Simulation summary

beta-gallium oxide, vacancy-S pair (V_{O}–S_{O}), 3-fold Ga-coordinated O site (mean distance 1.91 Å) and 4-fold Ga-coordinated O site (mean distance 2.01 Å), total magnetic moment 0 μB for q = +2 and 1 μB for q = +1, metastable configuration for q = +1 | HSE06 (remark: one charge is never the lowest (negative U); the host also self-traps holes; such energies were too low in their lab check) | vertical emission energy if radiative (hole capture at charge +1): 3.05 eV
Mo substituting for Co at the Σ5 (310)[001] symmetric tilt grain boundary in fluorite CoSi2, one solute atom per 0.89 nm² | RPBE (remark: not checked against measurements; a lower, rearranged form isn't counted; the solute relaxes over 1 Å off that site) | segregation energy from its most stable form, off the lattice sites beside an empty Co site, in bulk CoSi2 (negative if bound) (most stable site): -1.93 eV
MgO(100) at zero adsorbate coverage, ligand transfer O* + CF4 → O-CF3* + F*, which hands F to a top Mg atom (originally bonded to 5 O), in-plane supercell area: 1.41 nm2 | RPBE//r2SCAN+rVV10 (remark: not checked against measurements) | adsorption energy before reaction (negative if bound): 0.17 eV | reaction energy (from the separated reactants to the product): 0.08 eV
β-silicon nitride, H-Si pair (Hᵢ–Si_{N}), 3-fold Si-coordinated N site, mean distance 1.74 Å, total magnetic moment 1 μB for q = -1 and 0 μB for q = -2, metastable configuration for q = -1 | HSE06 (remark: one charge is never the lowest (negative U); the pair isn't bound at some charges; such energies were too low in their lab check) | vertical emission energy if radiative (electron capture at charge -1): 0.98 eV | vertical photoionization energy (electron release from charge -2): 3.46 eV | vertical emission energy if radiative (hole capture at charge -2): 2.31 eV | vertical photoionization energy (hole release from charge -1): 4.78 eV
α-alumina in No. 167, vacancy-N pair (V_{O}–N_{O}), total spin moment of 1 μB in the +2 charge state and 0 μB in the +1 charge state, with a metastable structure in the +1 charge state | DD-r2SCAN (remark: such values missed their lab check) | relaxation energy (charge +2, from the geometry of charge +1): 1.65 eV | Huang Rhys factor (charge +2, from the geometry of charge +1): 25 | effective phonon energy (charge +2, along the +2/+1 configuration coordinate): 59 meV | relaxation energy (charge +1, from the geometry of charge +2): 1.68 eV | Huang Rhys factor (charge +1, from the geometry of charge +2): 24 | effective phonon energy (charge +1, along the +2/+1 configuration coordinate): 64 meV
a-InGaZnO (In:Ga:Zn = 2:1:2), O atom (neighbours Ga at 1.89 Å (which has 5 O), Zn at 2.07 Å (3 O), Zn at 2.07 Å (4 O), Zn at 2.12 Å (5 O), Zn at 2.32 Å (4 O); 3.16 Å from the defect) at an O vacancy (charge 0; the missing O was bonded to 1 Ga and 3 Zn; nearest metals Zn at 1.2 Å, Ga at 1.9 Å, Zn at 2.3 Å, Zn at 2.6 Å and Zn at 3.6 Å) | r2SCAN with a full core hole (remark: such values missed their lab check; a learned potential made the glass) | shift of the onset of the O K-edge absorption (relative to the same atom without the defect): -0.09 eV | shift of the centroid of the O K-edge absorption (relative to the same atom without the defect): -0.11 eV
6-fold site of α-AlF₃(011̄2), reaction Al* + 3 F* + NMe3(g) → Al vacancy + AlF3(NMe3)(g) at a top Al atom (originally bonded to 6 F), in-plane supercell area: 1.92 nm2 | rev-vdW-DF2//r2SCAN+rVV10 (remark: not checked against measurements) | overall reaction energy per atom removed: 2.91 eV
net process consuming one RuO₄(g) and 4/3 SiH₄(g) and releasing 4/3 SiO(g) and 8/3 H₂O(g) per atom of solid Ru deposited | optB88-vdW//rev-vdW-DF2 (remark: this method missed its lab check, putting depositions too far uphill) | electronic reaction energy: -4.45 eV | reaction free energy with each gas at 1 bar (200 °C): -5.36 eV | reaction free energy with each gas at 1 bar (300 °C): -5.63 eV | reaction free energy with each gas at 1 bar (400 °C): -5.89 eV